{"compound": "Sr2Be2SnO6", "space_group": "R-3m", "method": "DFT-r2SCAN", "E_hull [meV/atom]": 65, "cohesive energy [eV per atom]": 5.56, "D_calc [g/cm^3]": 5.05, "E_form (SOC) [eV per atom]": -2.697}
{"compound": "SnSc4C2Te", "space_group": "P-6m2, No. 187", "method": "DFT-r2SCAN", "ωp [eV]": 3.78, "Fermi velocity vF (rms) [×10⁵ m/s]": 4.60, "resistivity–mean free path product (ρλ) [×10⁻¹⁶ Ω m²]": 20.8, "lowest free-carrier plasma energy [eV]": 0.62, "maximum plasma frequency [eV]": 4.61, "ρ × λ (best axis) [×10⁻¹⁶ Ω m²]": 14.3}
{"compound": "TlRbCsBr3", "space_group": "P21/m, No. 11", "method": "r2SCAN+rVV10", "avg. Bader charge (Cs) [e]": 0.84, "avg. Bader charge (Rb) [e]": 0.84, "avg. Bader charge (Tl) [e]": 0.64, "avg. Bader charge (Br) [e]": -0.77}
{"compound": "neighborite (MgNaF3)", "experiment": "bulk modulus = 75.7 GPa (orthorhombic perovskite, 298 K, adiabatic, isotropic average)", "method": "DFT-r2SCAN", "pressure derivative of the band gap [meV/GPa]": 96.4, "calculated volume deformation potential of the band gap aV [eV]": -7.51, "calculated logarithmic volume derivative of the minimum direct bandgap [eV]": -7.88, "B [GPa]": 77.9}
{"compound": "Mo2Ac5O12", "space_group": "C2/m, No. 12", "method": "r2SCAN+U", "ΔHf [eV per atom]": -3.2}
{"compound": "CrZrSnO6", "space_group": "P42nm", "method": "r2SCAN+U", "average QTAIM atomic volume of Cr [Å3]": 6.9, "average QTAIM atomic volume of Zr [Å3]": 10.0, "average QTAIM atomic volume of Sn [Å3]": 10.0, "average QTAIM atomic volume of O [Å3]": 12.7}
{"compound": "BaGeN2", "space_group": "Cmce, No. 64", "method": "DFT-r2SCAN", "pressure derivative of the band gap [meV/GPa]": 50.0, "calculated volume deformation potential of the band gap aV [eV]": -4.66, "calculated logarithmic volume derivative of the minimum direct bandgap [eV]": -4.66, "B [GPa]": 93.3}
{"compound": "Sn2Zn2Mg2La", "space_group": "R-3m, No. 166", "method": "DFT-r2SCAN", "magnitude of the Mg quadrupole coupling constant [MHz]": 1.84, "position of the highest-frequency peak in the magnesium NQR spectrum [MHz]": 0.552, "zz component of the Zn electric-field-gradient tensor in its principal axis system [×10²¹ V/m²]": -1.67, "EFG asymmetry parameter η at the Zn site": 0.00, "magnitude of the Zn quadrupole coupling constant [MHz]": 4.94, "position of the highest-frequency peak in the zinc NQR spectrum [MHz]": 1.48}
{"compound": "V7B4C4", "space_group": "Immm, No. 71", "method": "DFT-r2SCAN", "remark": "metallic, and in good metals electrons carry most of the heat", "bulk-to-shear modulus ratio": 1.34, "longitudinal elastic wave velocity (vl) [km/s]": 10.2, "shear sound velocity [km/s]": 6.27, "average acoustic velocity [km/s]": 6.92, "Debye temperature [K]": 1000, "κL,min [W m⁻¹ K⁻¹]": 3.0}
{"compound": "AuCu4Sc5", "space_group": "P4/mmm, No. 123", "method": "DFT-r2SCAN", "number of 3d electrons per scandium atom in filled states": 1.9, "scandium 3d band centre (filled states only, Fermi level at zero) [eV]": -1.96, "number of 3d electrons per copper atom in filled states": 9.7, "copper 3d band centre (filled states only, Fermi level at zero) [eV]": -3.35, "number of 5d electrons per gold atom in filled states": 9.6, "gold 5d band centre (filled states only, Fermi level at zero) [eV]": -5.29}
{"compound": "LaPTe", "space_group": "Pnma, No. 62", "method": "r2SCAN+rVV10", "elastic stiffness C44 [GPa]": 28.8, "elastic stiffness C55 [GPa]": 27.1, "elastic stiffness C66 [GPa]": 29.0}
{"compound": "Tl2Li3Br5", "space_group": "C2/m, No. 12", "method": "r2SCAN shifted to the HSE06 gap + SOC", "energy at which direct absorption first reaches 1 per micrometre [eV]": 3.92, "calculated onset energy in excess of the band gap Eg [eV]": 0.35, "energy at which direct absorption first reaches 10 per micrometre [eV]": 4.28, "α_dir(589 nm) [per μm]": 0.00, "ideal solar cell efficiency η (thickness L = 0.5 μm, direct absorption) [%]": 0.1}
{"compound": "ScZrFeNi", "space_group": "P4mm", "method": "DFT-r2SCAN", "avg. Bader charge (Sc) [e]": 1.44, "avg. Bader charge (Zr) [e]": 1.28, "avg. Bader charge (Fe) [e]": -1.33, "avg. Bader charge (Ni) [e]": -1.39}
{"compound": "Sn6Ru4Mg", "space_group": "I-42m, No. 121", "method": "DFT-r2SCAN", "reflectance dip wavelength [nm]": 620, "minimum reflectance of the dip [%]": 40}
{"compound": "Cu2LaSrSb2", "space_group": "P-3m1, No. 164", "method": "r2SCAN+rVV10", "elastic stiffness C11 [GPa]": 141, "elastic stiffness C12 [GPa]": 48.2, "elastic stiffness C13 [GPa]": 37.1, "elastic stiffness C33 [GPa]": 89.4, "elastic stiffness C44 [GPa]": 40.2, "elastic stiffness C14 [GPa]": 3.8}
{"compound": "ZnPt4Pd", "space_group": "P-1, No. 2", "method": "DFT-r2SCAN", "magnitude of the Zn quadrupole coupling constant [MHz]": 6.70, "position of the highest-frequency peak in the zinc NQR spectrum [MHz]": 1.94}
{"compound": "AuPt2Mg3GdLa2", "space_group": "Amm2, No. 38", "system": "155Gd Mössbauer spectrum", "method": "DFT-r2SCAN", "Gd Mössbauer isomer shift with respect to a source in SmPd3 [mm/s]": 0.24, "Gd quadrupole coupling constant [mm/s]": -3.16, "zz component of the Gd electric-field-gradient tensor in its principal axis system [×10²¹ V/m²]": -7.19, "EFG asymmetry parameter η at the Gd site": 0.42}
{"compound": "CuCa", "space_group": "Cmcm, No. 63", "method": "DFT-r2SCAN", "imaginary part of the interband dielectric function at 0.5 eV": 39, "imaginary part of the interband dielectric function at 0.75 eV": 41, "imaginary part of the interband dielectric function at 1 eV": 27, "imaginary part of the interband dielectric function at 1.25 eV": 15, "imaginary part of the interband dielectric function at 1.5 eV": 13, "imaginary part of the interband dielectric function at 2 eV": 12}
{"compound": "SmLaK2Se4", "space_group": "P2/m, No. 10", "method": "r2SCAN+rVV10", "mh* (∥ a) [m_e]": 0.67, "effective mass of holes in the b direction [m_e]": 0.71, "mh* (⊥ ab plane) [m_e]": 2.9}
{"compound": "Zn2Pd4Ba3", "space_group": "C2/m, No. 12", "method": "DFT-r2SCAN", "real part of the dielectric constant at a wavelength of 633 nm": -0.91, "imaginary part of the relative permittivity at 633 nm": 12}
{"compound": "AsSe5", "space_group": "Cm, No. 8", "method": "r2SCAN+rVV10", "unscreened Drude ħω_p [eV]": 2.90, "lowest of the three principal unscreened plasma energies [eV]": 1.20, "lowest volume plasmon energy Ep [eV]": 19.83, "solar absorptance αs (opaque) [%]": 57, "fraction of daylight transmitted by a 10-nm-thick film [%]": 30, "hyperbolic window width [eV]": 0.27}
{"compound": "Pt3Co2Fe", "space_group": "Cmmm, No. 65", "method": "DFT-r2SCAN", "volume per atom [Å³/atom]": 14}
{"compound": "IrCrSbO6", "space_group": "P42nm, No. 102", "method": "r2SCAN+U", "avg. Bader charge (Cr) [e]": 1.95, "avg. Bader charge (Ir) [e]": 1.86, "avg. Bader charge (Sb) [e]": 3.05, "avg. Bader charge (O) [e]": -1.14}
{"compound": "Mg4PdBi", "space_group": "C2/c", "method": "DFT-r2SCAN", "imaginary part of the interband dielectric function at 0.5 eV": 52, "imaginary part of the interband dielectric function at 0.75 eV": 44, "imaginary part of the interband dielectric function at 1 eV": 37, "imaginary part of the interband dielectric function at 1.25 eV": 38, "imaginary part of the interband dielectric function at 1.5 eV": 33, "imaginary part of the interband dielectric function at 2 eV": 24}